Computed values

the YZrMn4Ge4 (001) surface in P4/mmm, No. 123 was studied in DFT (r2SCAN), where its surface energy γ equals 1.3 J/m2. the AlGe (001) surface in Pbca, No. 61 was studied in DFT (r2SCAN), where its surface energy γ equals 0.9 J/m2. M-YTaO4 in C2/c was studied in DFT (r2SCAN), where its depth of the hole polaron level equals 1.55 eV and its self-trapped hole (STH) binding energy equals 0.461 eV. The dilute limit of Au doping in Hf3SiC in Cmcm, No. 63 was studied in DFT (r2SCAN), where its enthalpy of dissolution per Au atom equals -0.41 eV, its gold solution energy E_sol at saturation equals 0.31 eV and its ΔV per Au atom equals 5.6 Å^3. Within DFT (r2SCAN), a neutral Zn vacancy in ZnTiN2 in Pna21 is found to have a vacancy-induced change in total magnetic moment of 2 μ_B. Within r²SCAN+rVV10, the Cu2SnTe3 (010) surface in Cc, No. 9 is found to have a surface energy γ of 0.5 J/m2. La3DyC8 in P4/mmm, No. 123 was studied in DFT (r2SCAN), where its theoretical density equals 5.72 g/cm³, its decomposition energy (negative if stable) equals 44 meV per atom and its DOS(EF) equals 0.31 per eV per atom. the Zn2SiSe4 (100) surface in I-42m, No. 121 was studied in r²SCAN+rVV10, where its surface energy γ equals 0.5 J/m2.